Task: estimate the DD-PBE0 on HSE06 geometries result for a N vacancy neighboring H in an interstitial position (V_N–Hᵢ) in hexagonal BN (at the measured lattice, charge -1, spin 1/2, about Cs symmetry, nucleus: B with 2 N at 1.48 to 1.58 Å and 1 B at 1.86 Å, with the most spin, mean of 2 alike).
Answer: ¹¹B isotropic HFCC 15.3 MHz, dipolar hyperfine coupling T of ¹¹B (A∥ = a_iso + 2T) 20.1 MHz, ¹¹B quadrupolar coupling constant CQ 2.00 MHz and atomic spin population (Voronoi partitioning) 0.311 electrons